{"formula": "ordered W0.75Mo0.25Se2", "sg": "P-6m2", "case": "uniaxial [11-20] strain of +3%, laterally clamped", "xc": "GFN1-xTB (tight binding)", "hole mass (harmonic mean over directions) [m_e]": 0.743, "energy relative to the unstrained cell [meV/atom]": 8.243, "uniaxial stress, positive in tension [GPa]": 4.436}